DFT results

HSE06 hybrid DFT predicts that interstitial Fe in galena (PbS) (Fm-3m) (remark: this charge state isn't settled) has a nearest-neighbor Fe-S distance (charge state +2) of 2.35 Å.